compound	symmetry	case	theory	vibrational energy ħω of B in the fixed host (lower of two modes across the path) [meV]	vibrational energy ħω of B in the fixed host (higher of two modes across the path) [meV]
columbium (Nb)	Im-3m, no. 229	B_i diffusion, rate-limiting transition state for 3D diffusion, B adjacent to 4 Nb	DFT (r2SCAN)	78	78